{"compound": "SrLuCuS3", "space_group": "Cmcm", "system": "Lu vacancy, in the growth that favours it most", "method": "r2SCAN with HSE06 band edges", "energy of defect formation with the Fermi level at the gap centre [eV]": 1.06}
{"compound": "Sr2CaWO6", "space_group": "I4/m", "system": "La on Sr's site, in the growth that favours it most", "method": "r2SCAN with HSE06 band edges", "remark": "further charges may be stable; The perfect crystal gains by a distortion that a defect or a carrier set off in another calculation, so it is probably unstable at 0 K, and these numbers are for the undistorted form", "energy of defect formation with the Fermi level at the gap centre [eV]": -1.52}
{"compound": "BeZnSi2N4", "space_group": "No. 82", "system": "Ni-on-Zn substitution, under the most favorable growth conditions for the defect", "method": "r2SCAN with HSE06 band edges", "energy of defect formation with the Fermi level at the gap centre [eV]": 1.69}
{"compound": "In2Sr3P4", "space_group": "No. 58", "system": "Li-on-Sr substitution, 4g site at (0.29, 0.2, 0), under growth conditions most favorable to the defect", "method": "r2SCAN+rVV10 with HSE06 band edges", "energy of defect formation with the Fermi level at the gap centre [eV]": 1.09}
{"compound": "AlScTeO6", "space_group": "No. 163", "system": "Ce-on-Sc substitution, under the most favorable growth conditions for the defect", "method": "r2SCAN with HSE06 band edges", "energy of defect formation with the Fermi level at the gap centre [eV]": 0.59}
{"compound": "orthorhombic SiP2", "space_group": "Pbam", "system": "S on P's site, site 4h at 0.04 0.88 0.5, in the growth that favours it most", "method": "r2SCAN+rVV10 with HSE06 band edges", "energy of defect formation with the Fermi level at the gap centre [eV]": 0.90}
{"compound": "AlCd2AgS4", "space_group": "No. 121", "system": "S vacancy defect, under the most favorable growth conditions for the defect", "method": "r2SCAN with HSE06 band edges", "energy of defect formation with the Fermi level at the gap centre [eV]": 2.17}
{"compound": "SrRa2Se3", "space_group": "No. 164", "system": "Sr on the Ra site, under the most favorable growth conditions for the defect", "method": "r2SCAN+rVV10 with HSE06 band edges", "energy of defect formation with the Fermi level at the gap centre [eV]": 0.14}
{"compound": "Janus SnSeS", "space_group": "P3m1", "system": "Se on S's site, in the growth that favours it most", "method": "r2SCAN+rVV10 with HSE06 band edges", "energy of defect formation with the Fermi level at the gap centre [eV]": 0.01}
{"compound": "rhombohedral tungsten disulfide", "system": "S vacancy defect, 3a (0, 0, 0.42), allowed μ_i giving the lowest defect ΔH_f", "method": "r2SCAN+rVV10 with HSE06 band edges", "energy of defect formation with the Fermi level at the gap centre [eV]": 1.86}
{"compound": "MgCa2Li4Si2N6", "space_group": "No. 12", "system": "Eu-on-Ca substitution, under the most favorable growth conditions for the defect", "method": "r2SCAN with HSE06 band edges", "energy of defect formation with the Fermi level at the gap centre [eV]": 0.55}
{"compound": "β-hafnium molybdate", "space_group": "No. 15", "system": "native Hf interstitial, under the most favorable growth conditions for the defect", "method": "r2SCAN with HSE06 band edges", "energy of defect formation with the Fermi level at the gap centre [eV]": 0.25}